DFT results

According to HSE12, an isolated sheet of Hf3 S1 Se9 Zr2 in Cm (1 layer) has an electron affinity of 4.8 eV.
According to optPBE-vdW, Se2 Ta1 in P-6m2 has a density of states within about 0.4 eV of the Fermi level of 0.676 states/eV per atom.
At the rev-vdW-DF2 level, a neutral Cu vacancy in MgTiCu4 in F-43m (24-atom cell, from the pure elements) (remark: doubtful: it includes the strain energy of another functional's geometry) shows a formation energy of 1.2 eV.
According to TM, Au2 V3 in I4/mmm has a calculated band gap of 0.0 eV.
At the MS-B86bl level, neutral antisite Pt on the Si sublattice (Pt$_{\mathrm{Si}}$) (site 1 of 3) in Cr1 Pt3 Si4 Y2 in P-4m2 (30-atom cell, from the pure elements) (remark: doubtful: it includes the strain energy of another functional's geometry) shows a formation energy of 0.9 eV.
According to DFT-HSE06, the (110) surface of NaAlF4 in Cmcm (3.5 Å film) has a calculated band gap of 8.2 eV.
According to DFT (LDA), Pd-site Ag (Ag$_{\mathrm{Pd}}$) in Ga1 Pd2 Rh1 Sc4 in R-3m (1 in 8) has a density of states within about 0.4 eV of the Fermi level of 0.659 states/eV per atom.
According to LAK, Cu-site Ag (Ag$_{\mathrm{Cu}}$) in Al6 Cu1 in I4/mmm (1 in 5) has a density of states within about 0.4 eV of the Fermi level of 0.317 states/eV per atom.